formula  symmetry  method  result
Ca2Pt7GaP3  I-4m2  DFT (r2SCAN)  nearest neighbours (Pt–P) 2.28 Å; nearest neighbours (Pt–Ga) 2.80 Å; nearest neighbours (Pt–Pt) 2.80 Å; nearest neighbours (Ca–P) 3.02 Å
ZrPtAuZn  F-43m  DFT (r2SCAN)  electrons per atom (filled shells, Zn 3d) 10; band centre from the Fermi level (filled shells, Zn 3d) -7.54 eV